Simulation summary

Formula	Space group	Case	Theory	Remark	Result
CoNiSi4	R-3m	-0.75% uniaxial strain along [0001]	GGA-PBEsol	-	density of electronic states g(E) within roughly 0.2 eV on either side of the Fermi level 0.177 states/eV per atom; total energy per atom referenced to zero strain 0.709 meV atom⁻¹; σ (uniaxial, tension positive) -2.204 GPa
cesium gold yttrium iodide (Cs2AuYI6)	P4/mmm	-	r2SCAN meta-GGA	doubtful	density of electronic states g(E) within roughly 0.2 eV on either side of the Fermi level 0.068 states/eV per atom
W-Mo compound W7Mo	P-4m2	+1.6% uniaxial strain along [001], other dimensions held	GGA-PBE	-	density of electronic states g(E) within roughly 0.2 eV on either side of the Fermi level 0.329 states/eV per atom; total energy per atom referenced to zero strain 7.166 meV atom⁻¹; σ (uniaxial, tension positive) 8.805 GPa
Sr2ZrTaO6	P4/mmm	on the lattice of Ba2ZrTaO6	AM05	-	density of electronic states g(E) within roughly 0.2 eV on either side of the Fermi level 0.196 states/eV per atom